Formula & Space group & Case & Theory & Remark & Result \\
\hline
ScPd$_4$Cd$_3$ & I4/mmm & - & r2SCAN & - & bulk modulus B 127 GPa \\
HfSnS$_3$ & Pnma & gap: HSE06, wavelength: 589, thickness: 500 & an independent-particle absorption spectrum (r2SCAN+rVV10, shifted to HSE06's gap) & - & calculated offset of the absorption edge above E$_g$ 0.49 eV; real refractive index (589 nm) 3.24; birefringence (λ = 589 nm) 0.108 \\
Ba7CaSn12O32 & Cm & - & r2SCANh & - & volume 15.8 Å3/atom \\
HfRuGe & P$\bar{6}$2m & (21$\bar{3}$1)-oriented surface & r2SCAN & - & surface energy 2.15 J/m2 \\
TbPtIn5 & P4/mmm & - & r2SCAN+rVV10 & - & ρ$_{calc}$ 9.60 g cm⁻³; signed distance to the hull of all other phases (positive above) 23 meV atom⁻¹; total DOS at the Fermi energy 0.38 per eV per atom \\
Zr$_8$C$_4$N$_3$ & C2/m & (010)-oriented surface & r2SCAN & - & surface energy 1.71 J/m2 \\
HfSiO4 & I41/amd & - & derived from HSE06, and from the study of self-trapping (r2SCAN, with the carrier's self-interaction removed), with any spin-orbit correction & - & calculated E$_g$ (incl. any SOC shift) − small electron polaron level depth 5.91 eV \\
In$_2$Ti$_5$N$_3$ & R$\bar{3}$m & - & r2SCAN & - & bulk modulus B 166 GPa \\
Pd4Cu5Al & P-1 & - & r2SCAN & - & rigidity modulus 55 GPa; E 148 GPa \\
normal spinel MgIn$_2$S$_4$ & - & - & DD-RSH-CAM with spin-orbit coupling & - & calculated DD-RSH-CAM E$_g$(min. direct) − E$_g$(fundamental) 0.00 eV \\
GdNi$_2$Ge$_2$ & I4/mmm & - & r2SCAN & - & rigidity modulus 52 GPa; E 138 GPa \\
K$_2$AuP & Cmcm & - & HSE06 & - & calculated VBM–CBM gap 1.49 eV \\
SbTe$_7$S$_{16}$ & R$\bar{3}$m & - & HSE06+D3 & - & ρ$_{calc}$ 4.54 g cm⁻³; signed distance to the hull of all other phases (positive above) 150 meV atom⁻¹ \\
TaB & Cmcm & (010)-oriented surface & r2SCAN & on (010), next to Ta & r2SCAN E$_{act}$ for surface dissociation of CH$_4$ (gas-phase initial state) 0.097 eV; r2SCAN activation energy for dissociation of adsorbed CH$_4$ 0.20 eV; r2SCAN transition-state energy for CH$_4$ dissociation 0.10 eV; r2SCAN dissociative adsorption energy of CH$_4$ (adjacent fragments) -1.56 eV \\
NiIrF$_6$ & R$\bar{3}$ & - & r2SCAN & - & formation enthalpy -1.89 eV atom⁻¹ \\
Y3TlN & Pm-3m & (211) surface & r2SCAN & - & vacuum work function 2.87 eV \\